Q: What does r²SCAN-D4//ωB97X-D3(BJ) give for gaseous Pt(MeCp)(NH2)3 (remark: a ground state's spin is unsure)?
A: The ΔE(singlet → triplet) is -9.0 kJ mol⁻¹.

Q: What does PBEsol ΔSCF on r²SCAN+rVV10 geometries give for a C atom (bonded to 3 H and C) of intact adsorbed BuPO3H2 on Ru(0001), with a quarter layer of O in hcp hollows (2×2) (coverage 0.57 per nm²) (remark: its lab check passed, but had no case like this)?
A: The EB(C 1s) (EF = 0, calibrated to one experimental line) is 284.06 eV.